First-principles data

NaRbTeCl6 (space group P312); DFT-r2SCAN; lowest optical phonon frequency at Γ (imaginary shown as negative): 20.49 1/cm; average electronic part of the relative permittivity: 2.764; long-wavelength index of refraction (isotropic average): 1.663; Δn (ne − no): -0.064
RbMg3ZnPAs2 (space group Pmm2); PET-OMat-S+D3(BJ) (machine-learned potential); lowest optical phonon frequency at Γ (imaginary shown as negative): 37.44 1/cm
BaHfBi2 (space group R-3m); DFT-r2SCAN; lowest optical phonon frequency at Γ (imaginary shown as negative): 71.08 1/cm
Cs2ScAlTe4 (space group C2), +3% biaxial strain in the (001) plane, other dimensions held; DFT-PBEsol; lowest optical phonon frequency at Γ (imaginary shown as negative): 19.25 1/cm; average electronic part of the relative permittivity: 4.737; long-wavelength index of refraction (isotropic average): 2.176
Al2Pt2LaSc (space group P-3m1); SevenNet-l3i5 (machine-learned potential); lowest optical phonon frequency at Γ (imaginary shown as negative): 53.47 1/cm
N2O (space group Pnma), at 2 GPa; r2SCAN+D3(BJ); lowest optical phonon frequency at Γ (imaginary shown as negative): 35.87 1/cm
HfNbZnIn (space group P4mm); HSE03; lowest optical phonon frequency at Γ (imaginary shown as negative): 92.58 1/cm
TaS2 (space group R-3m); DFT (LDA); lowest optical phonon frequency at Γ (imaginary shown as negative): 225.9 1/cm
AlB2P2Sb (space group P3m1); PET-MAD-S 1.6 (machine-learned potential); lowest optical phonon frequency at Γ (imaginary shown as negative): 97.59 1/cm; orientation-averaged phonon thermal conductivity at 300 K: 58.35 W m⁻¹ K⁻¹; κL (⊥ c, 300 K): 66.47 W m⁻¹ K⁻¹; lattice contribution to the c-axis thermal conductivity at 300 K: 42.09 W m⁻¹ K⁻¹; directionally averaged lattice thermal conductivity at 300 K without isotope scattering: 60.71 W m⁻¹ K⁻¹
RuSrTeO6 (space group P312), -1.6% uniaxial strain along [0001]; MACE-MPA-0+D3(BJ) (machine-learned potential); lowest optical phonon frequency at Γ (imaginary shown as negative): 125.3 1/cm
SrOs2O6 (space group P-31m), +1.5% biaxial strain in the (0001) plane, other dimensions held; DFT-r2SCAN; lowest optical phonon frequency at Γ (imaginary shown as negative): 102.8 1/cm
Ga2CaSe4 (space group P-42m); DFT-r2SCAN; lowest optical phonon frequency at Γ (imaginary shown as negative): 64.41 1/cm
Fe5Al2 (space group R-3m); DFT-PBEsol; lowest optical phonon frequency at Γ (imaginary shown as negative): 160.9 1/cm
TiLa2BaO6 (space group C2/m); DFT-PBEsol; lowest optical phonon frequency at Γ (imaginary shown as negative): -77.59 1/cm; average electronic part of the relative permittivity: 5.247; long-wavelength index of refraction (isotropic average): 2.291
Ga3Ru2 (space group I4/mmm), +0.75% uniaxial strain along [100]; MACE-MPA-0 (machine-learned potential); lowest optical phonon frequency at Γ (imaginary shown as negative): 95.28 1/cm
stannite ZnCu2SiTe4 (space group I-42m); PET-OMat-S+D3(BJ) (machine-learned potential); lowest optical phonon frequency at Γ (imaginary shown as negative): 47.72 1/cm
NiAu2Si (space group I-4m2); PET-OMat-S (machine-learned potential); lowest optical phonon frequency at Γ (imaginary shown as negative): -110.7 1/cm
Pt4Ti3 (space group I4/mmm); DFT-HSE06; lowest optical phonon frequency at Γ (imaginary shown as negative): 65.54 1/cm
Ir3Cr (space group Pm-3m), +1.5% biaxial strain in the (110) plane, other dimensions held; DFT-r2SCAN; lowest optical phonon frequency at Γ (imaginary shown as negative): 116.9 1/cm
CdCaSe2 (space group R-3m); AM05; lowest optical phonon frequency at Γ (imaginary shown as negative): 95.16 1/cm
ThAg2Rb2O4 (space group C2/m); SevenNet-l3i5 (machine-learned potential); lowest optical phonon frequency at Γ (imaginary shown as negative): 50.28 1/cm
ordered In0.5Ga0.5SeI (space group Cm), +1.5% biaxial strain in the (010) plane; rVV10; lowest optical phonon frequency at Γ (imaginary shown as negative): 27.07 1/cm
Pb2MgSnSe4 (space group P2/m), +2.25% uniaxial strain along [010]; SG4; lowest optical phonon frequency at Γ (imaginary shown as negative): 36.45 1/cm
SiO2 (space group Cc), +1.6% biaxial strain in the (010) plane; r2SCAN+D4; lowest optical phonon frequency at Γ (imaginary shown as negative): 44.89 1/cm; average electronic part of the relative permittivity: 2.138; long-wavelength index of refraction (isotropic average): 1.462; vs lab value: unstrained SiO2 (amorphous): electronic permittivity = 2.1; unstrained SiO2 (tridymite, Cc): refractive index = 1.47 (at 589 nm, average over directions)